First-principles data

* ScBi3Sb2Te9 [P3m1]: PBE0 computed smallest valence-to-conduction band gap at the same k-point 1.183 eV
* AgCu3In3 [I4mm]: HSE12s (remark: doubtful: it relaxed to a cell whose proportions differ from the given one's by over 8%) computed electronic band gap 0.0 eV